DFT results

| Crystal | Symmetry | Functional | Magnitude of ms(W) with SOC [μ_B] |
|---|---|---|---|
| WP5O15 | P21/m | r²SCAN+U+rVV10 | 0.42 |